Crystal	Symmetry	System	Theory	Remark	Result
amorphous Ti42C17N41 with one added Cu atom	-	optimized from starting points in the largest free-volume pockets, avg. over sites	PBEsol on r²SCAN geometries	not checked against measurements; a learned potential made the glass	dissolution energy relative to bulk Cu 0.43 eV
carbon-doped oxide (SiCOH) with two CH3 for every three Si (amorphous Si27C18O45H54 model)	-	one triplet O2 molecule, most favorable site in one cell, center to nearest glass atom 3.13 Å before insertion, shortest contact after insertion 2.70 Å for O–H	r²SCAN+rVV10	not checked against measurements; the glass is a bond-switching model; the search can miss sites where the gas takes an electron or reacts	insertion energy (from the gas phase, negative when bound) -0.29 eV; zero-point energy correction to the solution energy 0.02 eV
titanium aluminum carbide Ti2AlC	P63/mmc	hydrogen trapped by the titanium vacancy, H adjacent to 3 Ti, after one lattice Al hops into the Ti vacancy, counting the cost of creating the vacancy, H2 gas as H source, pure Ti as sink for the removed atom	RPBE on rescaled r²SCAN geometries	not checked against measurements	energy of solution ΔE_sol (ZPE not included) 3.38 eV; energy of dissolution (r2SCAN ZPVE included) 3.44 eV
amorphous Ta2O5 with one added Na atom	-	charge state +1, EF at midgap, averaged over the lowest-energy site of each cell	DD-PBE0 on r²SCAN geometries	not checked against measurements; a learned potential made the glass	E_sol (ref. free Na atom) -4.14 eV
Ni3Al intermetallic	Pm-3m	interstitial B atom (B_i), most favorable site, B 6-fold coordinated to Ni, μ_B referenced to B2H6 consumed and H2 formed	r²SCAN+rVV10 on rescaled r²SCAN geometries	not checked against measurements; run without spin, though r2SCAN would give the crystal moments	energy of solution ΔE_sol (ZPE not included) -0.80 eV; energy of dissolution (r2SCAN ZPVE included) -1.11 eV
titanium aluminum nitride TiAlN2	I41/amd	interstitial Sn atom (Sn_i), chemically ordered alloy	optB86b-vdW on r²SCAN geometries	not checked against measurements; a lower, disordered structure isn't counted; it pushes an atom of Al off its site	dissolution energy of Sn, referenced to bulk Sn 14.00 eV
an extra Ru atom in amorphous SiBCN with 8% H	-	charge +1, Fermi level at mid-gap, mean over cells' lowest sites	HSE06 on r²SCAN geometries	not checked against measurements; the glass is a bond-switching model; the guest binds to a flaw of the glass in some cells; charge or spin leaves the guest in some cells; the glass settled further in some cells	E_sol (ref. free Ru atom) -4.42 eV
vitreous SiO2	-	one CH4 molecule, most favorable site in one cell, center to nearest glass atom 3 Å before insertion, shortest contact after insertion 2.44 Å for H–O	rev-vdW-DF2 on r²SCAN+rVV10 geometries	not checked against measurements; a learned potential made the glass	insertion energy (from the gas phase, negative when bound) -0.19 eV
a-SiO2 with OH:Si = 1:6 (Si36O75H6 cell)	-	one CO molecule, most favorable site in one cell, center to nearest glass atom 3.17 Å before insertion, shortest contact after insertion 3.15 Å for C–O	r²SCAN+rVV10	not checked against measurements; the glass is a bond-switching model	insertion energy (from the gas phase, negative when bound) -0.33 eV; zero-point energy correction to the solution energy 0.03 eV
organosilicate glass (SiCOH) with CH3/Si = 1/3 (Si30C10O55H30 model)	-	one Cl2 molecule, most favorable site in one cell, center to nearest glass atom 2.39 Å before insertion, shortest contact after insertion 2.69 Å for Cl–H	PBE0-D3(BJ) on r²SCAN+rVV10 geometries	not checked against measurements; the glass is a bond-switching model	insertion energy (from the gas phase, negative when bound) -0.47 eV
phosphosilicate glass (P/Si molar ratio 0.125, simulated as Si32P4O74)	-	one triplet O2 molecule, guest in the most stable position of one cell, its centre 2.97 Å from the nearest atom of the empty glass, nearest guest–host pair O–O at 2.89 Å	r²SCAN+rVV10	not checked against measurements; the glass is a bond-switching model; the search can miss sites where the gas takes an electron or reacts	insertion energy (from the gas phase, negative when bound) -0.28 eV; zero-point energy correction to the solution energy 0.02 eV
tantalum carbide Ta2C	P-3m1	Ni-for-Ta substitution (Ni_Ta)	optB86b-vdW on r²SCAN geometries	not checked against measurements	dissolution energy of Ni with elemental bulk Ni and Ta as reference states 2.73 eV
an extra Ir atom in hydrogenated amorphous silicon carbonitride (SiCN:H) with 39% H	-	charge 0, mean over cells' lowest sites	r2SCAN	not checked against measurements; the glass is a bond-switching model	dissolution energy relative to bulk Ir 1.82 eV; E_sol (ref. free Ir atom) -5.29 eV
amorphous SiO2 with one added Tl atom	-	charge state +3, EF at midgap, averaged over the lowest-energy site of each cell	r2SCAN	not checked against measurements; a learned potential made the glass	dissolution energy relative to bulk Tl 9.05 eV; E_sol (ref. free Tl atom) 6.96 eV
single Zn impurity in porous organosilicate glass (SiCOH) with methyl groups numbering two-thirds of the Si atoms	-	net charge 0, mean of per-cell minimum-energy sites	DD-PBE0 on r²SCAN geometries	not checked against measurements; the glass is a bond-switching model	E_sol (ref. free Zn atom) 0.02 eV
zirconium boride ZrB2	P6/mmm	Ni-for-Zr substitution (Ni_Zr)	r2SCAN	not checked against measurements; may not be converged with the cell's size	dissolution energy of Ni with elemental bulk Ni and Zr as reference states 4.60 eV
TiSi2	Fddd	Ni on Si's site, rich limits set by the pure elements or spontaneous vacancies, ignoring other compounds	optB86b-vdW on r²SCAN geometries	not checked against measurements	Ni impurity formation energy in the Ti-rich limit, referenced to bulk Ni 0.27 eV; Ni impurity formation energy in the Si-rich limit, referenced to bulk Ni 1.09 eV
an extra Mg atom in amorphous Al3O3N	-	charge +2, Fermi level at mid-gap, mean over cells' lowest sites	r²SCAN+rVV10 on r²SCAN geometries	not checked against measurements; a learned potential made the glass; the glass settled further in some cells	dissolution energy relative to bulk Mg -1.28 eV; E_sol (ref. free Mg atom) -3.10 eV
amorphous Ti42Si8N50 with one added Au atom	-	optimized from starting points in the largest free-volume pockets, avg. over sites	RPBE on r²SCAN geometries	not checked against measurements; a learned potential made the glass; the glass settled further at some sites	dissolution energy relative to bulk Au 0.73 eV
NiAl intermetallic	Pm-3m	Rh-for-Al substitution (Rh_Al), rich limits from the elemental reference phases or the onset of spontaneous vacancy formation, neglecting secondary compound phases	PBEsol on r²SCAN geometries	not checked against measurements	Rh impurity formation energy in the Ni-rich limit, referenced to bulk Rh -0.12 eV; Rh impurity formation energy in the Al-rich limit, referenced to bulk Rh 0.99 eV
CoSi	P213	O trapped at a vacancy of Si, O next to 1 Si and 3 Co, including the vacancy's formation, O taken from H2O with release of H2, removed Si referred to the pure element	r²SCAN+rVV10 on rescaled r²SCAN geometries	not checked against measurements	energy of solution ΔE_sol (ZPE not included) 4.38 eV; energy of dissolution (r2SCAN ZPVE included) 4.17 eV
cobalt silicide CoSi2	Fm-3m	Cu-for-Si substitution (Cu_Si), rich limits from the elemental reference phases or the onset of spontaneous vacancy formation, neglecting secondary compound phases	RPBE on r²SCAN geometries	not checked against measurements	Cu impurity formation energy in the Co-rich limit, referenced to bulk Cu 0.85 eV; Cu impurity formation energy in the Si-rich limit, referenced to bulk Cu 1.47 eV
Ru	P63/mmc	interstitial F atom (F_i), lowest-energy site, F coordinated by 4 Ru, relative to gas-phase F2	PBEsol on rescaled r²SCAN geometries	not checked against measurements	energy of solution ΔE_sol (ZPE not included) 3.60 eV; energy of dissolution (r2SCAN ZPVE included) 3.67 eV
Ta2N	P-31m	Al on Ta's site	r2SCAN	not checked against measurements	dissolution energy of Al with elemental bulk Al and Ta as reference states 1.38 eV
amorphous AlN with one added Ru atom	-	charge state -1, EF at midgap, averaged over the lowest-energy site of each cell	HSE06 on r²SCAN geometries	not checked against measurements; a learned potential made the glass	E_sol (ref. free Ru atom) -2.30 eV
interstitial Ga atom in OSG (SiCOH) with two methyl groups per three Si atoms	-	charge state +1, EF at midgap, averaged over the lowest-energy site of each cell	r²SCAN+rVV10 on r²SCAN geometries	not checked against measurements; the glass is a bond-switching model	dissolution energy relative to bulk Ga 1.26 eV; E_sol (ref. free Ga atom) -1.77 eV
TiAl3 intermetallic	I4/mmm	Si-for-Al substitution (Si_Al), energetically preferred site among the inequivalent ones	optB86b-vdW on r²SCAN geometries	not checked against measurements	dissolution energy of Si with elemental bulk Si and Al as reference states -0.23 eV
titanium silicide TiSi	Pnma	nitrogen trapped by the titanium vacancy, N with 2 Si and 3 Ti neighbors, incl. vacancy formation, μ_N from NH3 with H2 released, μ_Ti from pure Ti	RPBE on rescaled r²SCAN geometries	not checked against measurements	energy of solution ΔE_sol (ZPE not included) 4.24 eV; energy of dissolution (r2SCAN ZPVE included) 3.82 eV
an extra Ru atom in silicon-rich hydrogenated amorphous silicon nitride (SiN:H) with 13% H	-	charge +4, Fermi level at mid-gap, mean over cells' lowest sites	HSE06 on r²SCAN geometries	not checked against measurements; the glass is a bond-switching model	E_sol (ref. free Ru atom) 0.73 eV
an extra Ru atom in amorphous SiO2 with one OH group to six Si	-	charge +1, Fermi level at mid-gap, mean over cells' lowest sites	r²SCAN+rVV10 on r²SCAN geometries	not checked against measurements; the glass is a bond-switching model	dissolution energy relative to bulk Ru 4.03 eV; E_sol (ref. free Ru atom) -2.64 eV
an extra W atom in amorphous TiN	-	relaxed from the largest voids, mean over sites	PBEsol on r²SCAN geometries	not checked against measurements; a learned potential made the glass; the glass settled further at some sites	dissolution energy relative to bulk W 1.03 eV
RuTi intermetallic	Pm-3m	W-for-Ti substitution (W_Ti)	r2SCAN	not checked against measurements	dissolution energy of W with elemental bulk W and Ti as reference states 1.97 eV